First-principles data

With DD-r2SCAN, we obtain for an Au substitutional on Hf (Au$_{\mathrm{Hf}}$) in m-HfO$_{2}$ (in its lowest form at each charge) (remark: not checked against measurements) a minimum principal component of the elastic dipole tensor, charge state -1, Fermi level at the valence band maximum (positive for expansion) of 1.6 eV, a second-largest principal value of the elastic dipole tensor P$_{ij}$ at q = -1 with the Fermi level at the valence band edge (positive sign for expansion) of 6.5 eV and a P$_{max}$(q = -1, E$_{F}$ = E$_{VBM}$), largest eigenvalue of the elastic dipole tensor (positive = expansion) of 12.5 eV.
With DD-r2SCAN, we obtain for F on O's site next to interstitial H in ZrSiO4 in I41/amd (in its lowest form at each charge) (remark: the pair may not be bound; not checked against measurements) a minimum principal component of the elastic dipole tensor, charge state +2, Fermi level at the valence band maximum (positive for expansion) of -1.4 eV, a second-largest principal value of the elastic dipole tensor P$_{ij}$ at q = +2 with the Fermi level at the valence band edge (positive sign for expansion) of 6.2 eV and a P$_{max}$(q = +2, E$_{F}$ = E$_{VBM}$), largest eigenvalue of the elastic dipole tensor (positive = expansion) of 13.9 eV.
Calculations on a Ge substitutional on N (Ge$_{\mathrm{N}}$) in GaN (in its lowest form at each charge) with r2SCAN (remark: not checked against measurements) yield a minimum principal component of the elastic dipole tensor, charge state -1, Fermi level at the valence band maximum (positive for expansion) of 22.4 eV, a second-largest principal value of the elastic dipole tensor P$_{ij}$ at q = -1 with the Fermi level at the valence band edge (positive sign for expansion) of 22.4 eV and a P$_{max}$(q = -1, E$_{F}$ = E$_{VBM}$), largest eigenvalue of the elastic dipole tensor (positive = expansion) of 26.4 eV.
With DD-r2SCAN, we obtain for a native O interstitial (O$_{\mathrm{i}}$) in bixbyite In$_{2}$O$_{3}$ (in its lowest form at each charge) (remark: not checked against measurements) a lowest principal elastic dipole moment at charge 0 (positive sign: defect expands the lattice) of 6.0 eV, a median of the three elastic dipole tensor eigenvalues for the defect with charge 0 (positive when the crystal tends to expand) of 8.3 eV and a largest principal value of the elastic dipole tensor in charge state 0 (positive for lattice expansion) of 12.9 eV.